When Ca2NiPt [Fm-3m] is calculated with DFT (r2SCAN), the formation energy is -0.42 eV/atom.
We ran DFT (PBE) on BiLiSr [Pnma] and found that its theoretical band gap is 0.61 eV.
When CoIn5Ni8 [Amm2] is calculated with DFT (r2SCAN) (remark: the magnetic order is undecided), the largest atomic moment is 1.95 μB, the magnetisation is 0.00 T, the size of the spin polarisation at Fermi level is 0.0 % and the lead of parallel spins over the best other order is -4 meV per magnetic atom.
When CaMnFeGe2 [Cmme] is calculated with DFT (r2SCAN), the volume is 18.3 Å³/atom.
We ran r²SCANh on manganese chromate (MnCrO4) [Pca2_1] and found that its theoretical band gap is 1.33 eV.
We ran DFT (r2SCAN) on AlB6Ti2 [P6/mmm] and found that its formation energy is -0.72 eV/atom.
We ran DFT (PBE) on CoNi [P6_3/mmc] and found that its volume is 10.9 Å³/atom.
When AuCuI4 [C2/c] is calculated with r²SCAN+rVV10, the density is 6.36 g/cm³ and the cohesive energy is 2.39 eV/atom.